Calculated properties

r2SCAN meta-GGA gives the Fe-Co-Al compound Fe7Co8Al in Pm-3m a bulk modulus K of 201 GPa.

r2SCAN+rVV10 gives SnZnCu2Te3Se in Cm a bulk modulus K of 57 GPa.

r2SCAN meta-GGA predicts that the Ta-Ni-Os compound Ta6NiOs in Pm-3 has a bulk modulus K of 237 GPa.

r2SCAN+rVV10 predicts that SrCu2TiS4 (strontium copper titanium sulfide) in P222_1 has a bulk modulus K of 48 GPa.

r2SCAN meta-GGA gives Ti3MoN4 (titanium molybdenum nitride) in Pm-3m a bulk modulus K of 312 GPa.

r2SCAN meta-GGA predicts that the Ba-Pd compound Ba3Pd2 in P6_3/mmc has a bulk modulus K of 26 GPa.

r2SCAN+rVV10 predicts that Al2MgTe2S2 in C2 has a bulk modulus K of 39 GPa.

r2SCAN meta-GGA predicts that W3Ni4Pt2 in Immm has a bulk modulus K of 288 GPa.